Q: What does r2SCAN give for AlP (F-43m) with S on 3.12% of the P sites (7.6×10²⁰ cm⁻³) (periodic array of neutral dopants, at the undoped r2SCAN lattice, no spin-orbit coupling) (remark: the same calculation in HSE06 missed its lab check)?
A: The calculated doping-induced band gap change between the host-like band edges is 0.015 eV.